Simulation summary

Task: estimate the rev-vdW-DF2 result for Ru3Ta (No. 139).
Answer: electronic DOS in a window of about ±0.2 eV centered on the Fermi energy 1.026 states/eV per atom and ⟨v_F⟩ 4.518 10⁵ m/s

Q: What does SevenNet-l3i5 (machine-learned potential) give for VW2C2Si (No. 8)?
A: The formation enthalpy is 0.0 eV atom⁻¹.

Task: estimate the MGGAC result for GaK3P2O8 (No. 12).
Answer: CBM effective mass 0.53 m_0

Q: What does hybrid DFT (HSE06) give for RhHfP (No. 189) (with the lattice vectors of TaRhP)?
A: The calculated energy gap is 0.0 eV.

Q: What does DFT (r2SCAN) give for Ba3SrAg4Se6 (Cm) (-1% biaxial strain in the (100) plane)?
A: The lowest optical phonon frequency at Γ (imaginary shown as negative) is 37.65 1/cm.

Task: estimate the DFT-PBEsol result for HfTi2GeO8 (Imm2).
Answer: formation enthalpy -2.8 eV atom⁻¹

Task: estimate the optB88-vdW result for TaTiSi (No. 129).
Answer: electronic DOS in a window of about ±0.4 eV centered on the Fermi energy 0.609 states/eV per atom

Task: estimate the r2SCAN-L result for CdAsP (No. 5) (remark: doubtful: it includes the strain energy of another functional's geometry).
Answer: formation enthalpy -0.1 eV atom⁻¹

Q: What does GLLB-SC give for HfSr2Se4 (No. 139)?
A: The CBM effective mass is 0.25 m_0.

Q: What does DFT-PBEsol give for Sc4Ir2Au (R-3m)?
A: The lowest optical phonon frequency at Γ (imaginary shown as negative) is 82.57 1/cm, the phonon contribution to the basal-plane electrical resistivity at 300 K is 17.22 μΩ·cm, the 300 K lattice-scattering resistivity along c is 18.87 μΩ·cm, the dimensionless electron–phonon coupling λ_el-ph is 0.226 and the electron MFP at 300 K is 9.571 nm.

Task: estimate the evGW@r2SCAN result for Ga2In3P2Sb3 (No. 5) (biaxial ε_∥ = +0.8%, (010) plane).
Answer: calculated energy gap 0.8 eV

Q: What does DFT (r2SCAN) give for CrPbF6 (No. 148) (with the lattice vectors of CaCrF6) (remark: doubtful: the cell isn't fully relaxed; without LO-TO splitting)?
A: The highest-frequency Γ mode without LO–TO splitting is 588 1/cm.

Q: What does DFT (r2SCAN) give for SnNi (No. 221) (remark: without LO-TO splitting)?
A: The highest-frequency Γ mode without LO–TO splitting is 126 1/cm.

Task: estimate the rVV10 result for Sn3Se4Te2 (P-3m1).
Answer: mean atomic volume 29 Å^3/atom

Q: What does WC give for Pd6Ge2Si (No. 189)?
A: The electronic DOS in a window of about ±0.2 eV centered on the Fermi energy is 0.227 states/eV per atom.

Task: estimate the DFT (r2SCAN) result for Rh6NbV (No. 123).
Answer: room-temperature resistivity 10 μΩ·cm

Q: What does hybrid DFT (HSE06) give for HfSc2O5 (No. 63)?
A: The calculated energy gap is 6.6 eV.

Q: What does MACE-MPA-0 (machine-learned potential) give for delafossite CuScO2 (No. 166) (biaxial ε_∥ = +1%, (11-20) plane)?
A: The lowest optical phonon frequency at Γ (imaginary shown as negative) is 124.1 1/cm.

Task: estimate the DFT (r2SCAN) result for AgMnSe2 (I-42d) (remark: not the ground state).
Answer: net spin moment 0.0 Bohr magnetons per atom

Q: What does rev-vdW-DF2 give for TaMoSSe3 (P3m1)?
A: The mean atomic volume is 21 Å^3/atom.

Q: What does DFT (r2SCAN) give for RhRb2CsF6 (No. 148)?
A: The bulk modulus B_0 is 31 GPa.

Task: estimate the hybrid DFT (HSE06) result for HfZn2O4 (No. 12) (biaxial ε_∥ = +0.5%, (010) plane).
Answer: lowest optical phonon frequency at Γ (imaginary shown as negative) 85.46 1/cm

Q: What does DFT (LDA) give for ZrMo3Ge2 (I4mm) (on the lattice of ZrTi3Ge2)?
A: The electronic DOS in a window of about ±0.2 eV centered on the Fermi energy is 0.980 states/eV per atom.

Task: estimate the DFT-PBEsol result for Al5N2P2Sb (No. 160) (with the lattice vectors of Ga5N2P2Sb).
Answer: calculated energy gap 0.0 eV

Task: estimate the DFT (LDA) result for AlInSe2Te (No. 8).
Answer: electronic DOS in a window of about ±0.2 eV centered on the Fermi energy 0.102 states/eV per atom

Task: estimate the EAM (force field) result for Ni2PdCo (No. 160).
Answer: mean atomic volume 12 Å^3/atom

Q: What does DFT-PBEsol give for In2CdGeSbAs3 (No. 8) (+1.5% uniaxial deformation along [010]) (remark: doubtful: differences from other cells or methods may come from unequal k-meshes, smearings or other settings)?
A: The lowest optical phonon frequency at Γ (imaginary shown as negative) is 40.43 1/cm.

Task: estimate the DFT-PBEsol result for BaSrCuO2Se (I4/mmm).
Answer: mean atomic volume 18 Å^3/atom

Q: What does DFT-PBEsol give for Al3GaAs4 (No. 10)?
A: The mean atomic volume is 18 Å^3/atom.

Task: estimate the DFT (r2SCAN) result for BiCdTlCl6 (No. 149).
Answer: static dielectric constant ε_0 11

Q: What does HSE03 give for Ga2Cu4Y (No. 139) (with the lattice vectors of YCu4Al2)?
A: The electronic DOS in a window of about ±0.2 eV centered on the Fermi energy is 0.263 states/eV per atom.

Task: estimate the PET-OMat-S (machine-learned potential) result for Ba4SSe3 (No. 123) (remark: without LO-TO splitting).
Answer: highest-frequency Γ mode without LO–TO splitting 188 1/cm